{"compound": "PdSn2", "space_group": "I41/acd", "method": "r²SCAN+rVV10", "magnetic moment per atom [μB/atom]": 0.0}
{"compound": "Ag3Te2", "space_group": "P-421m, tetragonal", "method": "r²SCAN+rVV10", "magnetic moment per atom [μB/atom]": 0.0}
{"compound": "Mg2In2S5", "space_group": "P-3m1", "method": "r2SCAN", "magnetic moment per atom [μB/atom]": 0.0}
{"compound": "CuAlGeS4", "space_group": "I-4", "method": "r2SCAN", "magnetic moment per atom [μB/atom]": 0.0}
{"compound": "As4Hg2SiSn", "space_group": "I-4, tetragonal", "method": "HSE06", "magnetic moment per atom [μB/atom]": 0.0}
{"compound": "AlGaHgSe4", "space_group": "I-4, tetragonal", "method": "r²SCANh", "magnetic moment per atom [μB/atom]": 0.0}
{"compound": "La6N5", "space_group": "C2/m, monoclinic", "method": "r2SCAN", "magnetic moment per atom [μB/atom]": 0.1}
{"compound": "Sr3MgTa2O9", "space_group": "P-3m1", "method": "r2SCAN", "magnetic moment per atom [μB/atom]": 0.0}
{"compound": "BO3SbSr3", "space_group": "P63/mmc, hexagonal", "method": "r2SCAN", "magnetic moment per atom [μB/atom]": 0.0}
{"compound": "CdMgO4Zn2", "space_group": "I-42m, tetragonal", "method": "r2SCAN", "magnetic moment per atom [μB/atom]": 0.0}
{"compound": "B6Ni3Tb2", "space_group": "Cmmm, orthorhombic", "method": "r2SCAN", "remark": "4f moments left out; the magnetic order is undecided", "magnetic moment per atom [μB/atom]": 0.1}
{"compound": "Cl6Mn2Tl", "space_group": "P-31m, trigonal", "method": "r²SCAN+U+rVV10", "magnetic moment per atom [μB/atom]": 1.0}